Computed values

hexagonal Y2Pt3Cu (space group P63/mmc) / r2SCAN, from the Fermi surface / average Drude plasma frequency 3.27 eV
tetragonal Sc5BS4 (space group I4/m) / r2SCAN, from the Fermi surface / average Drude plasma frequency 4.11 eV
RuPt3 (space group P4/nmm) / r2SCAN, from the Fermi surface / average Drude plasma frequency 6.83 eV
trigonal LiAu2Ga2 (space group P-3m1) / r2SCAN+rVV10, from the Fermi surface / average Drude plasma frequency 6.19 eV
cubic Ti6Al2C (space group Fm-3m) / r2SCAN, from the Fermi surface / average Drude plasma frequency 1.97 eV